At the DFT-PBEsol level, cubic Tb-Co-Au compound TbCo4Au [F-43m, No. 216] shows a density of electronic states g(E) within roughly 0.2 eV on either side of the Fermi level of 2.042 states/eV per atom, a spin polarization near the Fermi level of -86.97 % and a largest atomic spin magnetic moment of 5.785 μB.
At the DFT-HSE06 level, tetragonal Cu-Rh-Al compound Cu2RhAl3 [P4/mmm, No. 123] shows a density of electronic states g(E) within roughly 0.2 eV on either side of the Fermi level of 0.258 states/eV per atom.
At the rev-vdW-DF2 level, rhombohedral Co-Ag-Sn compound CoAgSn6 [R-3, No. 148] shows a density of electronic states g(E) within roughly 0.2 eV on either side of the Fermi level of 0.494 states/eV per atom.
According to DFT (LDA), In4AlN4Sb [R3m] has a density of electronic states g(E) within roughly 0.2 eV on either side of the Fermi level of 0.158 states/eV per atom.
According to vdW-DF-cx, monoclinic Mn-Co-Ni compound MnCo4Ni [P2/m, No. 10] (on the lattice of MnCo4Pd) has a density of electronic states g(E) within roughly 0.2 eV on either side of the Fermi level of 1.003 states/eV per atom, a spin polarization near the Fermi level of -58.95 % and a largest atomic spin magnetic moment of 3.241 μB.
At the DFT-r2SCAN level, AuZnGa2 [Cmcm] shows a density of electronic states g(E) within roughly 0.2 eV on either side of the Fermi level of 0.253 states/eV per atom.
At the OFR2 level, trigonal SeSiTa2Te [P3m1, No. 156] (-2% uniaxial strain along [1-100]) shows a density of electronic states g(E) within roughly 0.2 eV on either side of the Fermi level of 0.267 states/eV per atom.
At the DFT (LDA) level, rhombohedral potassium hafnium telluride KHfTe2 [R3m, No. 160] shows a density of electronic states g(E) within roughly 0.2 eV on either side of the Fermi level of 0.461 states/eV per atom and an avg. Fermi velocity vF of 4.843 10⁵ m/s.
At the SCAN+rVV10 level, orthorhombic molybdenum manganese boride MoMn2B4 [Immm, No. 71] shows a density of electronic states g(E) within roughly 0.2 eV on either side of the Fermi level of 0.314 states/eV per atom, a spin polarization near the Fermi level of -21.88 % and a largest atomic spin magnetic moment of 2.393 μB.
According to DFT-r2SCAN, hexagonal zirconium ruthenium aluminum carbide Zr4RuAlC2 [P-6m2, No. 187] (at 4 GPa) has a density of electronic states g(E) within roughly 0.2 eV on either side of the Fermi level of 0.594 states/eV per atom.
At the DFT-r2SCAN level, tetragonal Mo-Co-Ni compound MoCo2Ni [P4/mmm, No. 123] (remark: doubtful: the average over energy may be far from the value at the Fermi level itself, and can even change the other way) shows a density of electronic states g(E) within roughly 0.2 eV on either side of the Fermi level of 0.798 states/eV per atom.
According to SCAN, hexagonal Pd-Pb compound Pd2Pb [P6_3/mmc, No. 194] has a density of electronic states g(E) within roughly 0.2 eV on either side of the Fermi level of 0.478 states/eV per atom.
At the DFT-PBEsol level, VWB4 [Pmmm] (+2% uniaxial strain along [100]) shows a density of electronic states g(E) within roughly 0.2 eV on either side of the Fermi level of 0.441 states/eV per atom, a total energy per atom referenced to zero strain of 5.417 meV per atom and an axial stress under uniaxial loading (tensile positive) of 10.59 GPa.
At the OFR2 level, LaAgGa [P63/mmc] shows a density of electronic states g(E) within roughly 0.2 eV on either side of the Fermi level of 0.948 states/eV per atom.
At the DFT-HSE06 level, tetragonal lithium silicide Li8Si [I4/mmm, No. 139] shows a density of electronic states g(E) within roughly 0.2 eV on either side of the Fermi level of 0.241 states/eV per atom.
According to DFT-PBEsol, Ba2Au2Zn [C2/m] (-1.6% biaxial strain in the (001) plane) has a density of electronic states g(E) within roughly 0.2 eV on either side of the Fermi level of 0.625 states/eV per atom, a total energy per atom referenced to zero strain of 2.407 meV per atom and an average in-plane stress (tensile positive) of -0.856 GPa.